First-principles data

HSE06-D3//r2SCAN+rVV10 gives AlMe2Cl adsorbed on α-cristobalite SiO2(101) with 2.4 OSiMe3 and 2.4 OH per nm² (coverage 0.61 per nm², intact) (remark: not checked against measurements; distant slab atoms move, so it may depend on the cell's size; one of several forms of this termination; counts from the monomer, though the vapour can be largely dimers) an adsorption energy E_ads (negative = exothermic) of -1.22 eV.
HSE06-D3//r2SCAN+rVV10 gives MoCl5 adsorbed on Si(100)-(2×1), with one NH2 and one H on each dimer, and every NH2 on the same side of the row (coverage 0.85 per nm², intact) (remark: not checked against measurements; partly dissociated, with a bond stretched by over 18%; a bond of the surface opens) an adsorption energy E_ads (negative = exothermic) of -2.56 eV.
ωB97M-V//r2SCAN+rVV10 gives atomic O adsorbed on fluorinated α-Al2O3(0001), with 15.3 bridging F per nm² (coverage 0.73 per nm²) (remark: not checked against measurements; at best metastable, as a reacted form is lower in r2SCAN+rVV10) an adsorption energy E_ads (negative = exothermic) of -0.07 eV and a binding energy relative to ½ O₂ (negative = more stable than ½ O₂) of 2.60 eV.
ωB97M-V//r2SCAN+rVV10 gives CF₄ on fluorinated m-HfO₂(-111), surface F density 18.3 × 10¹⁴ cm⁻² (coverage 0.76 per nm², intact) (remark: not checked against measurements; the surface is metastable, as it has a lower form) an adsorption energy E_ads (negative = exothermic) of -0.30 eV.